DFT results

Task: estimate the r²SCAN+U result for gillespite I (BaFeSi$_{4}$O$_{10}$).
Answer: electron DOS mass m$_{de}$ 0.34 m_0, effective DOS N$_{c}$ (T = 300 K) 5e+18 cm⁻³, energy separation to the next conduction band of the same spin 0.32 eV, exchange splitting between the conduction band minima of the two spin channels 0.27 eV, m$_{h}$* (DOS) 12 m_0 and hole effective density of states (Nv) at 300 K 1.1e+21 cm⁻³